DFT results

Within WC, Cu3Ag2Sn in Amm2 (+1.2% uniaxial strain along [100]) is found to have a near-Fermi-level density of states (DOS, window half-width ≈ 0.2 eV) of 0.296 states/eV per atom. Within mBEEF, TiRhCoCu in Pmmm is found to have a near-Fermi-level density of states (DOS, window half-width ≈ 0.2 eV) of 0.360 states/eV per atom, a mean carrier speed at the Fermi energy of 4.053 10⁵ m/s, a spin polarisation near the Fermi level of -67.79 % and a maximum atom-resolved spin moment of 1.349 μB. Within LDA, Cu$_{4}$Si in I4/m is found to have a near-Fermi-level density of states (DOS, window half-width ≈ 0.2 eV) of 0.253 states/eV per atom. Cu$_{3}$Ge in P6$_{3}$/mmc was studied in r²SCAN+rVV10, where its near-Fermi-level density of states (DOS, window half-width ≈ 0.2 eV) equals 0.251 states/eV per atom.